{"formula": "Pb2HfSnO6", "sg": "I4mm, no. 107", "xc": "HSE06 hybrid DFT", "calculated minimum direct energy gap [eV]": 3.829}
{"formula": "Ba2CuMoSe6", "sg": "I4/m, no. 87", "xc": "AM05", "remark": "doubtful: it includes the strain energy of another functional's geometry", "formation energy [eV per atom]": -0.86}
{"formula": "CsInCl2", "sg": "Cmcm, no. 63", "xc": "r2SCAN meta-GGA", "V/N [A^3/atom]": 35.7}
{"formula": "Zr2TiMoTe8", "sg": "P2/m, no. 10", "xc": "DFT-LDA", "V/N [A^3/atom]": 26.4}
{"formula": "alpha-cesium tin triiodide", "case": "-0.8% [001] uniaxial strain", "xc": "r2SCAN meta-GGA", "calculated band gap [eV]": 0.46}
{"formula": "ZrO2", "sg": "P42/nmc", "xc": "RPBE", "calculated band gap [eV]": 4.09, "observed": "band gap 5.8 eV (tetragonal)"}
{"formula": "Nd2FeO4", "sg": "I4/mmm", "xc": "PBEsol+U", "remark": "doubtful", "DOS near EF (about ±0.2 eV) [states/eV per atom]": 0.483, "spin polarisation near the Fermi level [%]": 11.13}
{"formula": "Rb2NaBiF6", "sg": "P4/mmm, no. 123", "case": "keeping the Cs2NaBiF6 lattice", "xc": "DFT (PBEsol)", "min. optical phonon freq. at Γ (imag. as negative) [1/cm]": -75.11}
{"formula": "NaAgHgTe2", "sg": "P-4m2", "xc": "PBE0", "calculated band gap [eV]": 1.09}
{"formula": "SbGa3PAs3", "sg": "Pm, no. 6", "xc": "DFT (PBEsol)", "formation energy [eV per atom]": -0.10}
{"formula": "Ba4MoWCr2O12", "sg": "I4/mmm, no. 139", "xc": "MACE-MPA-0 (machine-learned potential)", "remark": "not the ground state", "single-crystal elastic constant C44 [GPa]": 83.45, "polycrystalline Poisson's ratio ν (Hill average)": 0.268, "longitudinal sound speed in the polycrystalline material [km/s]": 5.859, "speed of sound (shear waves, polycrystal) [km/s]": 3.298, "θD^el [K]": 456.0}
{"formula": "Cr3Co4B7", "sg": "Cmcm", "xc": "DFT (PBE)", "V/N [A^3/atom]": 8.3}
{"formula": "Pb3Si5", "sg": "Pmm2", "xc": "RPBE", "DOS near EF (about ±0.2 eV) [states/eV per atom]": 0.262}
{"formula": "NbNiSi", "sg": "F-43m, no. 216", "xc": "DFT-LDA", "formation energy [eV per atom]": -0.44}
{"formula": "MgSn5O6", "sg": "P4mm, no. 99", "case": "+0.8% isotropic strain within the (001) plane", "xc": "PBE+D3(BJ)", "V/N [A^3/atom]": 17.5}
{"formula": "TaWSe4", "sg": "C2/m, no. 12", "case": "-1.5% isotropic strain within the (100) plane", "xc": "optB88-vdW", "V/N [A^3/atom]": 21.6}